When 2L-La₂TeI₂ is calculated with r2SCAN+rVV10, the work of separation W_sep is 0.207 J/m^2, the shear stiffness per unit area is 9.56 GPa/nm and the vertical distance between the layers' facing surface atoms is 3.32 Å.
When a NaSbO₃/AgNbO₃ heterostructure on LSAT(001) is calculated with a dielectric-dependent hybrid+SOC, the band offset VBM(NaSbO₃) − VBM(AgNbO₃) is -1.85 eV, the calculated Eg(NaSbO₃) is 3.63 eV and the calculated Eg(AgNbO₃) is 2.04 eV.